r2SCAN+rVV10 run on a shorted capacitor of wurtzite Al0.67Sc0.33N (0001) between Ta(110) electrodes, 8 cation planes thick, ordered alloy with zigzag chains of the rarer cation, bcc Ta strained to fit the film, single domain, at the interface that the polarization points toward (remark: not checked against measurements; the electrode is strained by up to 5.2%; an interface reacted) finished: N(film)–Ta(electrode) contacts per unit interface area = 6.0 per nm², closest N(film)···Ta(electrode) contact = 2.64 angstrom, average N–Ta contact length (N in the film, Ta in the electrode) = 2.78 angstrom, Al(film)–Ta(electrode) contacts per unit interface area = 20.5 per nm², closest Al(film)···Ta(electrode) contact = 2.83 angstrom, average Al–Ta contact length (Al in the film, Ta in the electrode) = 2.95 angstrom
r2SCAN+rVV10 run on shorted parallel-plate capacitor made of (0001)-oriented WZ Al₀.₇₅Sc₀.₂₅N and (111)-oriented, tantalum-terminated TaC electrodes, 8 cation planes thick, ordered alloy with zigzag chains of the rarer cation, rock-salt TaC strained to fit the film, abrupt single-domain model, at the interface that the polarization points away from (remark: not checked against measurements) finished: N(film)–Ta(electrode) contacts per unit interface area = 11.1 per nm², closest N(film)···Ta(electrode) contact = 2.09 angstrom, average N–Ta contact length (N in the film, Ta in the electrode) = 2.11 angstrom, Sc(film)–Ta(electrode) contacts per unit interface area = 8.4 per nm², closest Sc(film)···Ta(electrode) contact = 3.17 angstrom, average Sc–Ta contact length (Sc in the film, Ta in the electrode) = 3.17 angstrom